1. H₄NBr (P4̄3m), (110) slab, 5.6 Å film: PBE0@PBE E_vac − E_CBM 1.2 eV
2. indium gallium sulfide (InGaS₂) (R3m), two-dimensional structure, 1 layer: PBE+D3(BJ) (remark: doubtful) E_vac − E_CBM 4.2 eV
3. c-boron phosphide, (110) slab, 6.4 Å film: PBEsol E_vac − E_CBM 5.2 eV
4. Sb2Se3 (Pnma), sheet, 1 layer: HSEsol E_vac − E_CBM 4.3 eV [observed: Sb2Se3 (Pnma): electron affinity = 4.15 eV]
5. lead oxalate (P1̄), two-dimensional structure, 1 layer: HSE06@PBE E_vac − E_CBM 2.4 eV
6. fergusonite lanthanum niobate (C2/c), (010) slab, 11.4 Å film: HSE06@PBE E_vac − E_CBM 2.4 eV
7. Ga₂TeSe (P6₃mc), two-dimensional structure, 3 layers: HSE06@PBE (remark: doubtful) E_vac − E_CBM 3.6 eV
8. Cd₅SeTe₄ (R3m), (010) slab, 4.6 Å film: PBEsol E_vac − E_CBM 3.5 eV
9. beta-silicon nitride, (0001) slab, 7.3 Å film: PBEsol E_vac − E_CBM 3.9 eV [observed: Si3N4 (amorphous): electron affinity = 2.1 eV]
10. Al2AsSb (P-4m2), (100) surface, 19.1 Å film: PBE E_vac − E_CBM 4.2 eV
11. gallium(II) selenide, neutral Ga-on-Se antisite defect (Ga(Se)) in a sheet, 36-atom cell: HSE06 (remark: doubtful) E_vac − E_CBM 4.8 eV
12. SiGe (Amm2), (010) slab, 5.9 Å film, hydrogen-capped: r²SCAN E_vac − E_CBM 3.2 eV
13. Sc2InAl2N5 (C2/m), (100) surface, 17.6 Å film: LDA E_vac − E_CBM 3.8 eV
14. TaSrNO₂ (Pmc2₁), (010) slab, 23.0 Å film: r²SCAN E_vac − E_CBM 3.9 eV
15. rhombohedral bismuth(III) selenide, two-dimensional structure, 1 layer: PBEsol+D3(BJ) E_vac − E_CBM 4.9 eV
16. quartz (silicon dioxide) (P3₁21), (0001) slab, 10.9 Å film: PBEsol E_vac − E_CBM 4.7 eV [observed: SiO2 (amorphous): electron affinity = 0.9 eV (298 K)]
17. tin zinc oxide (Sn₃ZnO₄) (Pmm2), two-dimensional structure, 2 layers: r2SCAN+D3(BJ) (remark: doubtful) E_vac − E_CBM 2.7 eV
18. wurtzite SnC (P63mc), (11-20) surface, 7.1 Å film, hydrogen-capped: LDA E_vac − E_CBM 2.3 eV
19. cesium magnesium cadmium bromide (Cs₂MgCdBr₆) (P3̄m1), (101̄0) slab, 6.6 Å film: PBEsol E_vac − E_CBM 2.3 eV
20. 2H-SnS2 (P-3m1), sheet, 2 layers: HSE06@PBE E_vac − E_CBM 5.0 eV [observed: SnS2 (P-3m1): electron affinity = 4.16 eV (single crystal, 300 K, slight surface contamination, possible band bending, XPS and IPES)]
21. indium gallium arsenide (InGa₃As₄) (Cm), (010) slab, 6.2 Å film: PBEsol E_vac − E_CBM 4.3 eV
22. MgHgSeTe (R3m), (112̄0) slab, 11.2 Å film: r2SCAN+D4 E_vac − E_CBM 4.1 eV
23. magnesium orthostannate (Pbam), (100) slab, 13.0 Å film: PBE E_vac − E_CBM 4.8 eV
24. YScN2 (P4/mmm), (110) surface, 7.0 Å film: PBE E_vac − E_CBM 3.0 eV